DFT results

At the MACE-MPA-0 (machine-learned potential) level, Sr2AsVO6 (space group P4/mmm) (remark: without LO-TO splitting) shows an ω_max(Γ) of 434 cm^-1.

According to r2SCAN meta-GGA, rhombohedral ordered GaP₀.₈As₀.₂ (space group No. 160) has an effective mass of electrons of 0.31 mₑ.

At the SCAN level, tetragonal IrNi₂Cu (space group No. 139) shows a N(E) within ~0.4 eV of EF of 1.059 states/eV per atom, a spin polarization near EF of -15.98 % and a largest local spin magnetic moment μ_spin of 0.787 μ_B.

At the DFT-LDA level, α-Ga (under uniaxial strain of -1% in the [010] direction) shows a N(E) within ~0.2 eV of EF of 0.224 states/eV per atom, an average Fermi velocity of 7.924 10⁵ m/s, a total energy per atom referenced to zero strain of 0.792 meV/atom and a uniaxial stress σ (positive in tension) of -1.092 GPa.